DFT results

formula	symmetry	case	method	remark	result
Y2PdIn8	P4/mmm	Sn substituting for In (site 1 of 3), 1 in 24	SG4	doubtful: it includes the strain energy of another functional's geometry	substitutional energy -0.20 eV
tetragonal Ir2RhPt	P4/mmm, no. 123	Pt_Ir× center, periodic cell with 32 atoms	DFT (PBEsol)	-	N(E) within ~0.4 eV of EF 1.287 states/eV per atom